Calculated properties

Cmc21 SrBi2Ta2O9(110) on Pnma Sr2Sn(101) was studied in r²SCAN+rVV10 with HSE06 band edges, where its barrier height for holes going from SrBi2Ta2O9 to Sr2Sn equals -3.45 eV and its barrier height for electrons going from Sr2Sn to SrBi2Ta2O9 equals -0.24 eV.
the BaSb2O6(11-20) (P-31m)/CdS(100) (F-43m) heterojunction was studied in r²SCAN+rVV10 with HSE06 band edges, where its barrier height for holes going from BaSb2O6 to CdS equals -1.80 eV and its barrier height for electrons going from CdS to BaSb2O6 equals 0.95 eV.
Within r²SCAN+rVV10 with HSE06 band edges, the Sr3Sn2O7(100) (Cmcm)/PdSe2(001) (Pbca) heterojunction is found to have a barrier height for holes going from Sr3Sn2O7 to PdSe2 of -1.58 eV.
Within r²SCAN+rVV10 with HSE06 band edges, F-43m ZnSe(100) on Pmc21 AlInN2(100) [wurtzite (11-20)] is found to have a barrier height for holes going from ZnSe to AlInN2 of 0.02 eV and a barrier height for electrons going from AlInN2 to ZnSe of -0.16 eV.